{"formula": "RuCoSi4", "sg": "R-3m", "xc": "PET-OMat-S (machine-learned potential)", "softest optical mode frequency at q = 0 (negative if unstable) [cm⁻¹]": 118.1}
{"formula": "α-quartz SiO2", "case": "-3% equibiaxial strain in (0001), other strain components zero", "xc": "PBEsol", "softest optical mode frequency at q = 0 (negative if unstable) [cm⁻¹]": 133.7, "relative permittivity εr (electronic contribution, averaged over directions)": 2.570, "polarization-averaged long-wavelength refractive index": 1.603, "extraordinary minus ordinary refractive index": 0.019, "experiment": "unstrained SiO2 (quartz, P3121): refractive index = 1.544 (at 589 nm, birefringent); unstrained SiO2 (α-quartz, P3121): electronic permittivity = 2.4, size of the birefringence = 0.0092 (single crystal, at 550 nm)"}